Ac₃AsSe₃ (R3c), (022̄1) surface by DFT (r2SCAN) => surface energy γ 0.76 J/m^2